First-principles data

Within r2SCAN meta-GGA, the (0001) face of trigonal Co3FeGa2 (P-3m1) (outermost layer half a layer of Co, subsurface Ga, Co and Ga) is found to have a work function of 4.43 eV.
The (100) surface of NaMgAs (P4/nmm) (ending in half a plane of NaMgAs over NaMgAs) was studied in r2SCAN meta-GGA, where its surface energy equals 0.68 J/m².
Within r2SCAN meta-GGA, the (010) face of orthorhombic AsO5Sb (P212121) (outermost layer O, subsurface OAs, half a layer of O, O, Sb, O and O) is found to have an occupied surface-state level above the bulk VBM of 2.47 eV and an azimuthally averaged tensile surface stress of 0.0 N/m.
The (100) face of tetragonal FeO6PdTe (P42nm) (outermost layer O, subsurface 2 O, from the bulk band edges) was studied in HSE06 hybrid DFT, where its ionisation energy equals 7.81 eV.
Within r2SCAN with HSE06 band edges, a substitutional N impurity at the O site (N(O)) in monoclinic BiO9Sb3 (P21/m) (site 4f at 0.27 0.54 0.47, in equilibrium with the phases into which the crystal would decompose) is found to have a formation energy with the Fermi level at midgap of 4.15 eV.
Within r2SCAN meta-GGA, the (100) face of orthorhombic ordered Cd0.5Zn0.5O (Pna21) (outermost layer CdZnO, subsurface O) is found to have a calculated band gap at the surface of 0.27 eV.
Within r2SCAN with HSE06 band edges, a missing O atom (V(O)) in scheelite yttrium niobate (in the growth that favours it most) (remark: further charges may be stable) is found to have a formation energy with the Fermi level at midgap of 0.01 eV.
Within r2SCAN+rVV10, the (001) face of orthorhombic tin monosulfide (SnS) (Cmcm) (outermost layer SnS, subsurface SnS) is found to have an out-of-plane displacement of outer tin atoms (positive away from the slab centre) of -0.02 angstrom and an out-of-plane displacement of outer sulfur atoms (positive away from the slab centre) of -0.16 angstrom.
Within HSE06 hybrid DFT, a P–P defect pair (P(Si)–P(Si)) in beta-silicon nitride is found to have a (0/2+) thermodynamic transition level above the valence band edge of 2.89 eV, a (0/2+) thermodynamic transition level below the conduction band edge of 2.89 eV, a (2−/0) thermodynamic transition level above the valence band edge of 4.58 eV and a (2−/0) thermodynamic transition level below the conduction band edge of 1.20 eV.
Within r2SCAN with HSE06 band edges, N on the Si site (N(Si)) in orthorhombic Ba2N8Si5 (Pmn21) (site 2a at 0 0.95 0.69) (remark: further charges may be stable) is found to have a (0/+) thermodynamic transition level above the valence band edge of 1.05 eV, a (0/+) thermodynamic transition level below the conduction band edge of 3.07 eV, a (−/0) thermodynamic transition level above the valence band edge of 3.11 eV and a (−/0) thermodynamic transition level below the conduction band edge of 1.02 eV.
A F–F defect pair (F(i)–F(i)) in cubic calcium fluoride (CaF2) (Fm-3m) was studied in HSE06 hybrid DFT, where its (0/+) thermodynamic transition level above the valence band edge equals 1.02 eV, its (0/+) thermodynamic transition level below the conduction band edge equals 8.43 eV, its (−/0) thermodynamic transition level above the valence band edge equals 2.01 eV, its (−/0) thermodynamic transition level below the conduction band edge equals 7.44 eV, its (2−/−) thermodynamic transition level above the valence band edge equals 2.29 eV and its (2−/−) thermodynamic transition level below the conduction band edge equals 7.16 eV.
An O–Al defect pair (O(C)–Al(C)) in cubic diamond (carbon) was studied in HSE06 hybrid DFT, where its Eb for Al(C)⁰ + O(C)⁺ → (Al(C)-O(C))⁺ (energy released on pairing) equals 4.64 eV, its Eb for Al(C)⁻ + O(C)⁺ → (Al(C)-O(C))⁰ (energy released on pairing) equals 4.50 eV, its Eb for Al(C)⁻ + O(C)⁰ → (Al(C)-O(C))⁻ (energy released on pairing) equals 3.60 eV and its Eb for Al(C)⁻ + O(C)⁻ → (Al(C)-O(C))²⁻ (energy released on pairing) equals 3.07 eV.